DFT results

## Bi$_{2}$Ba$_{5}$O$_{2}$ [C2/m]
PBEsol+D3 results
remark: doubtful
conduction-band effective mass: 0.17 m_e